Simulation summary

We ran r²SCAN ΔSCF on a Zn atom (with a share of the trapped electrons; neighbours O at 1.82, 1.87 and 1.90 Å; nearest metal Zn at 2.89 Å; 3.33 Å from the defect) at an O vacancy (charge 0; the missing O was bonded to 3 In and 1 Zn; nearest metals Zn at 1.8 Å, In at 2.0 Å, In at 2.5 Å, In at 2.7 Å and Zn at 2.8 Å) in amorphous oxide of In and Zn in the atomic ratio 1:1 (remark: not checked against measurements; a learned potential made the glass) and found that its Zn 2p chemical shift in binding energy, referenced to the average of all Zn sites in the defect-free film is 0.36 eV. When an isolated system of one neutral sodium atom and one neutral aluminum atom (lowest electronic state found, relative to the separate atoms) is calculated with scalar-relativistic MP2 (remark: not checked against measurements), the interatomic potential energy U(r) at r = 0.1 Å is 10697.0 eV, the interatomic potential energy U(r) at r = 0.125 Å is 7514.7 eV, the interatomic potential energy U(r) at r = 0.15 Å is 5558.2 eV, the interatomic potential energy U(r) at r = 0.2 Å is 3324.1 eV, the interatomic potential energy U(r) at r = 0.25 Å is 2111.1 eV and the interatomic potential energy U(r) at r = 0.3 Å is 1397.8 eV.